Computed values

Formula	Space group	System	Theory	Magnetic moment [μB/atom]
Fe₃Co₂Ni₇	Amm2, No. 38	-	LDA	1.3
MoReTe4	P-6m2	-	r2SCAN	0.2
Mn₂SnS₄	Cmmm, No. 65	(001)-plane biaxial strain: -1.2%	r2SCAN	0.0
Mn₂V₄O₁₃	Fmmm, No. 69	-	r2SCAN	0.4